{"formula": "trigonal Hf3Se4Te2", "sg": "P-3m1", "xc": "r2SCAN", "remark": "doubtful: it includes the strain energy of another functional's geometry", "formation energy [eV/atom]": -1.35}
{"formula": "monoclinic K4SSe", "sg": "C2/m", "xc": "LDA", "remark": "doubtful: it includes the strain energy of another functional's geometry", "formation energy [eV/atom]": -1.01}